WC gives the (010) facet of RuTa5 (No. 65) (13.7 Å film) (remark: doubtful: it includes the strain energy of another functional's geometry) a specific surface energy of 2.88 J m⁻².
SevenNet-0 (machine-learned potential) predicts that the (110) surface of NiCuAl2 (P4/mmm) (4.1 Å film) has a specific surface energy of 1.23 J m⁻².
PET-MAD-S 1.6 (machine-learned potential) gives the (100) facet of RuPdSrGe2 (No. 119) (8.4 Å film) a specific surface energy of 1.26 J m⁻².
PBEsol predicts that the (100) surface of Zr2TiGa2 (P4/mbm) (3.5 Å film) has a specific surface energy of 2.26 J m⁻².
r²SCAN gives the (110) facet of PtCe (No. 63) (3.6 Å film) (remark: doubtful: it includes the strain energy of another functional's geometry) a specific surface energy of 1.08 J m⁻².
r2SCAN+D3(BJ) gives the (010) facet of strontium metavanadate (No. 12) (7.3 Å film) a specific surface energy of 0.74 J m⁻².
SevenNet-l3i5 (machine-learned potential) gives the (11-20) facet of GaInPdBa (No. 160) (6.7 Å film) a specific surface energy of 0.50 J m⁻².
HSE06 gives the (010) facet of GaCo5Mn6 (No. 65) (18.1 Å film) (remark: doubtful: it includes the strain energy of another functional's geometry) a specific surface energy of 1.69 J m⁻².
SevenNet-l3i5 (machine-learned potential) predicts that the (100) facet of Ge2Si2C (No. 44) (5.4 Å film) has a specific surface energy of 0.77 J m⁻².
PBEsol gives the (110) facet of GaSrBa2 (No. 123) (8.7 Å film) a specific surface energy of 0.44 J m⁻².
r²SCAN gives the (0001) facet of AuPt2 (No. 164) (7.0 Å film) a specific surface energy of 1.53 J m⁻².
PBEsol predicts that the (010) surface of FePt3Cu2 (Cmmm) (17.5 Å film) has a specific surface energy of 2.26 J m⁻².
LDA predicts that the (010) surface of Ba2SrIn2As4 (C2/m) (4.3 Å film) (remark: doubtful: it includes the strain energy of another functional's geometry) has a specific surface energy of 0.76 J m⁻².
HSE06 gives the (11-20) facet of Al3Cu (No. 166) (5.6 Å film) (remark: doubtful: it includes the strain energy of another functional's geometry) a specific surface energy of 1.03 J m⁻².
PET-OMAD-S (machine-learned potential) gives the (101) facet of Sn4Pt (No. 125) (8.5 Å film) a specific surface energy of 0.67 J m⁻².
r²SCAN predicts that the (010) surface of Si2GeN4 (P21/m) (4.4 Å film) has a specific surface energy of 2.88 J m⁻².
HSE06 gives the (11-20) surface of Cu3Al (P3m1) (6.6 Å film) (remark: doubtful: it includes the strain energy of another functional's geometry) a specific surface energy of 1.27 J m⁻².
r²SCAN gives the (001) surface of BaAs2P (C2/m) (9.0 Å film) a specific surface energy of 0.56 J m⁻².
r2SCAN+rVV10 predicts that the (010) facet of Pd3Sb2 (No. 72) (10.9 Å film) has a specific surface energy of 0.86 J m⁻².
HSE12 predicts that the (10-10) facet of SnPd2Ca (No. 194) (11.8 Å film) (remark: doubtful: it includes the strain energy of another functional's geometry) has a specific surface energy of 1.16 J m⁻².
HSE06 gives the (11-20) facet of Y3N2 (No. 166) (3.5 Å film) (remark: doubtful: it includes the strain energy of another functional's geometry) a specific surface energy of 0.93 J m⁻².
MACE-MPA-0 (machine-learned potential) gives the (010) surface of Y2ScAlO6 (P21/c) (8.3 Å film) a specific surface energy of 1.21 J m⁻².
PET-MAD-S 1.6 (machine-learned potential) predicts that the (100) surface of ThNCl (P4/nmm) (12.1 Å film) has a specific surface energy of 0.99 J m⁻².
HSE06 gives the (10-10) facet of In6Ag3Sr2 (No. 189) (7.3 Å film) (remark: doubtful: it includes the strain energy of another functional's geometry) a specific surface energy of 0.70 J m⁻².